RbAgF3 (I4/mcm) by r²SCAN => N(EF) 0.22 per eV per atom
BaIrGa4 (Pmma) by r²SCAN => N(EF) 0.33 per eV per atom
Y3ScAg4 (P4/mmm) by r²SCAN => N(EF) 0.59 per eV per atom
RuRh4Ga5 (P4/mmm) by r²SCAN => N(EF) 0.23 per eV per atom
K2PuHfS4 (P2/m) by r²SCAN => N(EF) 0.38 per eV per atom
Sc6MgIr5 (Immm) by r²SCAN => N(EF) 0.35 per eV per atom
Zr2CoAs (Amm2) by r²SCAN => N(EF) 0.45 per eV per atom
Sc3CuC4 (Immm) by r²SCAN => N(EF) 0.32 per eV per atom
Ba2PdAg3 (Fmmm) by r²SCAN => N(EF) 0.38 per eV per atom
Ta4WMn5 (P4/mmm) by r²SCAN => N(EF) 0.29 per eV per atom
ScRhPdGa (I-4m2) by r²SCAN => N(EF) 0.29 per eV per atom
Sc12Cu5Bi (Immm) by r²SCAN => N(EF) 0.70 per eV per atom
Na2ZrOsO6 (Fm-3m) by r²SCAN => N(EF) 0.30 per eV per atom
BaYMg17 (R3m) by r²SCAN => N(EF) 0.48 per eV per atom
SrBe13 (Fm-3c) by r²SCAN => N(EF) 0.10 per eV per atom
BaPt2Cd4 (P42/mnm) by r²SCAN => N(EF) 0.33 per eV per atom
Heusler Ni2CuSn by r²SCAN => N(EF) 0.51 per eV per atom
Sr2Rh2ZnIn (Ibam) by r²SCAN => N(EF) 0.39 per eV per atom
La3Sn4Bi (I4/mcm) by r²SCAN => N(EF) 0.62 per eV per atom
Sr2RhCu3Sb4 (P-4m2) by r²SCAN => N(EF) 0.36 per eV per atom
Tb2Al3Ge4 (Cmce) by r²SCAN => N(EF) 0.23 per eV per atom
Hg2(H2S)(SH) (P1) by r2SCAN+rVV10 => N(EF) 0.068 per eV per atom
Ir2TiGe (I4/mmm) by r²SCAN => N(EF) 0.15 per eV per atom
Mg4Rh5Zn (P4/mmm) by r²SCAN => N(EF) 0.47 per eV per atom